First-principles data

At the PBEsol level, ZrTa2Fe3 (P4/mmm) shows an electronic density of states near the Fermi level (within about 0.2 eV) of 0.776 states/eV per atom, a spin polarization around the Fermi energy of 61.50 % and a largest local magnetic moment (spin contribution) of 0.890 μB.
According to PBEsol, V9W (010) (P21/m) (8.4 Å film) has an electronic density of states near the Fermi level (within about 0.2 eV) of 1.430 states/eV per atom.
At the HSE06 level, TiNiSi-type TiPtGe (010) (5.8 Å film) shows an electronic density of states near the Fermi level (within about 0.2 eV) of 0.473 states/eV per atom.
At the PBEsol level, hcp ruthenium metal (10-11) (P63/mmc) (6.1 Å film) shows an electronic density of states near the Fermi level (within about 0.2 eV) of 1.448 states/eV per atom.
According to HSE12s, a (001) film of Mg2Pd4Sn3 (about 9 Å thick ({0001} on the underlying hexagonal axes), with Pb for the outermost Sn) has an electronic density of states near the Fermi level (within about 0.2 eV) of 0.354 states/eV per atom.
At the HSE06 level, Pd5NiGeSi2 (010) (Amm2) (22.5 Å film) shows an electronic density of states near the Fermi level (within about 0.2 eV) of 0.166 states/eV per atom.
According to r2SCAN+SOC, Mg3ZrPt2 (110) (Pmc21) (3.7 Å film) has an electronic density of states near the Fermi level (within about 0.2 eV) of 0.506 states/eV per atom.
According to r²SCAN, HfNbCS (11-20) (P-6m2) (8.3 Å film) has an electronic density of states near the Fermi level (within about 0.2 eV) of 0.320 states/eV per atom.
At the PBEsol level, YRhAu2 (100) (I-4m2) (6.2 Å film) shows an electronic density of states near the Fermi level (within about 0.2 eV) of 0.606 states/eV per atom.
According to PBEsol, MgYPd4Sn2 (11-20) (R-3m) (6.9 Å film) (remark: doubtful) has an electronic density of states near the Fermi level (within about 0.2 eV) of 0.502 states/eV per atom.
At the HSE06 level, TiTaMoIr (F-43m) shows an electronic density of states near the Fermi level (within about 0.2 eV) of 0.172 states/eV per atom and a mean magnitude of the group velocity on the Fermi surface of 4.626 10⁵ m/s.
At the PBEsol level, CaAu2In2 (100) (I4/mmm) (4.3 Å film) shows an electronic density of states near the Fermi level (within about 0.2 eV) of 0.681 states/eV per atom.
According to r²SCAN, GaSn2Sb (110) (I-42d) (4.5 Å film) has an electronic density of states near the Fermi level (within about 0.2 eV) of 0.358 states/eV per atom.
According to r²SCAN, Ti4InSbN2 (11-20) (P-6m2) (6.3 Å film) has an electronic density of states near the Fermi level (within about 0.2 eV) of 0.589 states/eV per atom.
According to r²SCAN, V2Sn (110) (I4/mmm) (11.4 Å film) has an electronic density of states near the Fermi level (within about 0.2 eV) of 1.118 states/eV per atom.
At the optB88-vdW level, a (101) film of Mg3AuAg2 (about 9 Å thick ({310} on the underlying cubic axes)) shows an electronic density of states near the Fermi level (within about 0.2 eV) of 0.347 states/eV per atom.